1. gaseous Ni(PMe3)⁺, doublet, cation of: (trimethylphosphine)nickel: ωB97X-D3(BJ) Ni-P internuclear distance 2.235 Å
2. gaseous Ni(PMe3)4: PBE0-D3(BJ) d_Ni-P (central atom-ligand bond) 2.122 Å, intrinsic atomic orbital (IAO) charge of the central Ni atom 0.15 e, q_Bader(Ni), central atom -0.15 e
3. gaseous Ni(PF3)2: PBE0-D3(BJ) d_Ni-P (central atom-ligand bond) 2.036 Å, intrinsic atomic orbital (IAO) charge of the central Ni atom -0.03 e, q_Bader(Ni), central atom 0.06 e